Calculated properties

Q: What does r2SCAN+SOC give for Zr$_{2}$In (I4/mmm, No. 139)?
A: The density of states N(E) averaged over approximately E$_{F}$ ± 0.2 eV is 0.968 states/eV per atom and the Fermi-surface average of v$_{F}$ is 3.525 10⁵ m/s.

Q: What does mBEEF give for KTaF$_{6}$ (P4$_{2}$/mcm, No. 132)?
A: The average volume per atom is 16.7 Å^3/atom.

Q: What does r2SCAN give for MgSeO$_{4}$ (Pmn2$_{1}$, No. 31)?
A: The density is 3.953 g/cm³, the average nearest-neighbor distance ⟨d$_{NN}$⟩ is 1.715 Å, the lattice parameter along the a axis is 5.969 Å, the b is 4.924 Å, the lattice parameter c is 4.781 Å and the minimum distance from Mg to any other atom is 2.056 Å.

Task: estimate the rev-vdW-DF2 result for ZrAgGa$_{2}$ (P4/mmm, No. 123) (at 1.5 GPa).
Answer: average volume per atom 17.3 Å^3/atom